A Pd-on-Si substitution in 4H-silicon carbide (No. 186) (4H phase, 1×10²⁰ defects/cm³ on Si h sites, -1 charge state, spin moment 3 μB each, excluding scattering by free carriers, isotropic average) was studied in r2SCAN + T-matrix and Boltzmann transport (remark: this method missed its lab check on dopants that give free carriers; leaves out scattering by the defect's spin or reorientation), where its κ_lat at 300 K with the defects modeled as pure mass disorder equals 179 W/m·K.